Mg2RhAu in P4/mmm by r2SCAN => ρ (I ∥ a) at 300 K 6.5 micro-ohm cm, resistivity parallel to c at 300 K 5.2 micro-ohm cm
aluminum titanate (Al2TiO5) in Cmc21, No. 36, hole carriers by HSE06+SOC => S (600 K, doping 1e+18 cm⁻³) 824 uV/K, S (600 K, doping 1e+19 cm⁻³) 626 uV/K, S (600 K, doping 1e+20 cm⁻³) 428 uV/K, S (600 K, doping 1e+21 cm⁻³) 236 uV/K
Al3Cs2F12Li in R-3m, No. 166 by r2SCAN => root-mean-square displacement of Cs along one axis at 298 K 0.146 Å, root-mean-square displacement of Li along one axis at 298 K 0.129 Å, root-mean-square displacement of Al along one axis at 298 K 0.079 Å, root-mean-square displacement of F along one axis at 298 K 0.114 Å
Ba6FGe2N in P21/c, No. 14, n-type carriers by r2SCAN+SOC (remark: The undoped crystal's own electrons and holes change the coefficient by 10 μV/K or more up to 10¹⁸ per cm³ at 600 K and up to 10¹⁹ at 900 K, and the second set's often at heavier doping and lower temperature too. Those values hang on the gap, and on giving electrons and holes the same relaxation time. r2SCAN usually makes a gap too narrow. HSE06 gives these bands a gap of 0.78 eV) => peak τ-scaled power factor σS²/τ at 300 K 6.2 ×10¹⁰ W/(m K² s), peak τ-scaled power factor σS²/τ at 600 K 17 ×10¹⁰ W/(m K² s), peak τ-scaled power factor σS²/τ at 900 K 28 ×10¹⁰ W/(m K² s)
AgBaInSe3 in P21/m, No. 11, n-type carriers by HSE06+SOC => S (900 K, doping 1e+18 cm⁻³) -458 uV/K, S (900 K, doping 1e+19 cm⁻³) -271 uV/K, S (900 K, doping 1e+20 cm⁻³) -144 uV/K, S (900 K, doping 1e+21 cm⁻³) -89 uV/K
BiLaO3 in C2/c, No. 15 by r2SCAN => high-frequency dielectric constant ε_∞ 4.17, refractive index 2.04, n_max − n_min 0.102, below-bandgap Fresnel reflectance 0.117, α_e 11.8 Å³ per formula unit, highest polar LO phonon frequency 602 cm-1
penroseite (nickel diselenide) by r2SCAN => Se–Se nearest-neighbor distance 2.38 Å, first-neighbor distance r(Ni–Se) 2.52 Å
S4SeTe2Y4 in C2/m, No. 12, hole carriers by r2SCAN+SOC => S (900 K, doping 1e+18 cm⁻³) 732 uV/K, S (900 K, doping 1e+19 cm⁻³) 539 uV/K, S (900 K, doping 1e+20 cm⁻³) 341 uV/K, S (900 K, doping 1e+21 cm⁻³) 143 uV/K